HSE06 gives the point defect Nb_Zr (next to 6 Te) in a sheet of ordered ZrSe0.5Te1.5 (1 in every 12 substituted) an electron work function of 4.88 eV.
PBEsol+D3(BJ) gives the (10-10) surface of KBiTe2 (R-3m) (7.8 Å slab) an electron work function of 4.19 eV.
optB88-vdW gives the (010) surface of Y6CoBr10 (P-1) (8.0 Å slab) (remark: doubtful) an electron work function of 3.87 eV.
PBEsol gives the (100) surface of V3Ru4Ni (I4/mmm) (6.3 Å slab) an electron work function of 4.96 eV.